First-principles data

transition state 2 of the aqueous-phase Al(OH)2(H2O)-NH2 + HCl reaction (Al–N scission, cluster model of AlN), 3 further explicit waters, etchant at 1 mol/L, its parts already together, a path on which the metal first binds the new group; at this point: Al-N breaks by B3LYP-D4/C-PCM → d(Al–N) for the bond to the leaving group 3.049 Å, magnitude of the imaginary vibrational frequency 151 1/cm
the gas-phase protolysis Al(C2H5)(NH2)2 + NH3 → Al(NH2)3 + C2H6 by ωB97X-D3(BJ) → length of the newly formed Al–N bond in the first product 1.77 Å, first-product Mayer bond order for the newly created Al–N bond 1.17, first product's Hirshfeld charge on aluminum 0.60 e, H–C internuclear separation for the new bond in the second-listed product 1.10 Å, BO_Mayer(H–C) of the new bond in product 2 0.98